Calculated properties

Crystal & Symmetry & Method & Remark & Magnetic moment per atom [μ_B/atom] \\
\hline
tetragonal LiCd15Ge15BiAs32 & P-4 & HSEsol & - & 0.00 \\
trigonal TiInB & P-3m1 & r²SCAN & - & 0.00 \\
Co15Ge2Si3 & P4/mmm & r²SCAN & the magnetic order is undecided & 1.26 \\
tetragonal CsPt4Ge3 & P4/mmm & r²SCAN+rVV10 & - & 0.00 \\
Ni3Ti-type ZrPd3 & - & r²SCAN & - & 0.00 \\
monoclinic W3Te2Se4 & Cm & r²SCAN & - & 0.00 \\
orthorhombic Sr4LaThW4N12 & Cmmm & r²SCAN & - & 0.00 \\
monoclinic CuAlGeSiP4 & Pc & r²SCAN & - & 0.00 \\
monoclinic Cu2SiSe3 & Cc & HSE & - & 0.00 \\
Pt2RhGe & Cmcm & r²SCAN & - & 0.00 \\
monoclinic Lu2GeO5 & C2/c & r²SCAN & - & 0.00 \\
monoclinic Ni7Ir3 & C2/m & r²SCAN & - & 0.81 \\
orthorhombic Sn2O3 & Iba2 & r²SCAN+rVV10 & - & 0.00 \\
orthorhombic NiIrSi2 & Pmn2_1 & r²SCAN+rVV10 & - & 0.00 \\
orthorhombic Mg2InSbTe2 & Cmc2_1 & HSE & - & 0.00 \\
trigonal Mo3S8 & P3m1 & r²SCAN+rVV10 & - & 0.00 \\
cubic Mg3Ga10Sn3P16 & P-43n & r²SCAN & - & 0.00 \\
CdScHf2N2 & P63/mmc & DFT-LDA & - & 0.00 \\
trigonal Ca10(AsO4)6(O2) & P-3 & HSE & - & 0.00 \\
trigonal SrZn2P2 & P-3m1 & LAK & - & 0.00 \\
tetragonal TiSn2O4 & P4_2/mbc & HSE & - & 0.00 \\
trigonal Ta6Au5C4 & P-3m1 & r²SCAN & - & 0.00 \\
TiTaPd6 & P63/mmc & r²SCAN & - & 0.04 \\
hexagonal LiCu3 & P6_3/mmc & GGA-PBEsol & - & 0.00 \\
monoclinic CaYAgHgO4 & P2/m & r²SCAN & - & 0.00 \\
Ba5SrMg2Si4O16 & P3m1 & r²SCAN & - & 0.00 \\
triclinic ZrTi35N42 & P1 & r²SCAN & - & 0.00 \\
monoclinic Dy2Ru2Sn & C2/c & r²SCAN & 4f moments left out & 0.00 \\
Mg3Cr2O9 & P21/m & r²SCAN & - & 0.00 \\
triclinic KSr7V4O16TeBr & P1 & r²SCAN & - & 0.00 \\
monoclinic (NH4)4KMgZn6In2F21 & C2 & r²SCAN & - & 0.00 \\
monoclinic K3SnPo3 & P2_1/c & r²SCAN+rVV10 & - & 0.00 \\